DFT results

Compound & Space group & Method & K0 [GPa] \\
\hline
TiMoNiAl₅ & Pmm2 & PET-OMat-S (machine-learned potential) & 126 \\